GGA-PBEsol predicts that GB diffusion of N in bcc Mo (along the Σ5(210)[001] STGB) (remark: the same calculation in r2SCAN missed its lab check; may depend on the cell's width) has a N_i migration barrier, [001] direction of 0.98 eV.
GGA-PBEsol gives GB diffusion of N in bcc W (along the Σ5(210)[001] STGB) (remark: the same calculation in r2SCAN missed its lab check) a N_i migration barrier, [001] direction of 0.95 eV and a N_i migration barrier, [1-20] direction of 1.92 eV.
RPBE gives diffusion of N along the (11-22)[1-100] symmetric tilt GB in hcp Ru (remark: the same calculation in r2SCAN missed its lab check) a N_i migration barrier, [1-100] direction of 0.96 eV and a N_i migration barrier, [11-2-3] direction of 0.81 eV.
RPBE gives N interface diffusion at the Ir(111) ∥ α-quartz SiO₂(0001) CSL interface (O-terminated) (periodic interface cell with 13:4 surface cells, 13.9° between the lattices, SiO₂ strain -0.4% × -0.4%) (remark: the same calculation in r2SCAN missed its lab check; an idealized interface; some host atoms leave their sites in the lowest form) a N_i migration barrier, [-101] direction of 1.66 eV and a N_i migration barrier, [1-21] direction of 1.66 eV.